Simulation summary

Formula & Case & Theory & Remark & Result \\
\hline
gaseous CaMe⁺ & singlet, cation of: methylcalcium & ωB97X-D3(BJ) & - & Ca–C interatomic distance 2.260 Å \\
pristine Rh(111) & surface Rh atom (bonded to 9 Rh, and to 2 C of the adsorbate; 0.2 Å above the adsorbate-free surface's top heavy atom; one of 2 alike) beside reacted dicobalt hexacarbonyl tert-butylacetylene (split into C10H10Co2O4 (on Rh) and 2 × CO (on Rh)), surface coverage 1.01 nm⁻² & r2SCAN+rVV10 & other products may be lower & length of the shortest rhodium–rhodium bond 2.66 Å; upper end of the Rh–Rh bond-length range 2.78 Å; d(Rh–C_ads) 2.12 Å \\
substitutional Cl on the Al site at the Σ3 (111)[11̄0] symmetric tilt grain boundary of CsCl-type IrAl & areal solute density 1/0.62 nm⁻² & RPBE & not checked against measurements; the fracture surfaces are metastable & effect of solute on work of separation, per solute atom, Rice-Wang (positive = cohesion-enhancing, negative = embrittling), ground-state solute site on either fracture surface -3.18 eV \\
Co/Si-terminated CoSi(100) with adsorbed CO & - & optB88-vdW//rev-vdW-DF2 & the same calculation in rev-vdW-DF2 missed its lab check & adsorbate binding energy (negative = attractive) -2.04 eV; formation energy E_f with respect to gaseous CH₄, H₂O and H₂ 0.59 eV \\